| crystal | space group | functional | result |
|---|---|---|---|
| CaRh2As2 | I4/mmm | revTPSS | D_calc 7.46 g/cm³; density of states at the Fermi level 0.72 per eV per atom |
| InAl3Sb4 | I-42m | DFT-r2SCAN | D_calc 4.61 g/cm³; decomposition energy (negative if stable) 3 meV/atom; cohesion energy 3.18 eV/atom |